Computed values

PBE0-D3(BJ)/SMD//B3LYP-D4 run on wet-chemical oxidation of the Ge-Ge bond in a GeH2(GeH3)-GeH3 cluster representing germanium by aqueous HO2⁻, etchant 1 mol dm⁻³, 1 additional explicit solvent water, single-step oxidation (remark: this method missed its lab check; with so few waters the separated reactants lie too high, so the etchant seems too reactive) finished: free energy of the pre-reaction complex with respect to the isolated reactants at 25 °C = 27.2 kJ mol⁻¹, ΔG‡ (separated-reactant reference), 2 Ge-O bonds form while Ge-Ge and O-O break, 25 °C = 98.6 kJ mol⁻¹, ΔGPC relative to isolated reactants (T = 25 °C) = -307.7 kJ mol⁻¹